DFT results

formula	space group	system	functional	remark	defect–dislocation binding energy at midgap EF, q = -1 at the core and q = +1 in the bulk, positive for attraction [eV]	binding energy to the dislocation in charge state +1 (positive = attractive) [eV]
Si	Fd-3m	interstitial Al at the Frank partial of interstitial type, Burgers vector 1/3⟨111⟩, line along ⟨110⟩, fault plane (111), core structure: 5/7 ring, with every atom fourfold, one defect per 15.4 Å of line	HSE06 on r²SCAN geometries	the same calculation in r2SCAN missed its lab check	1.50	1.42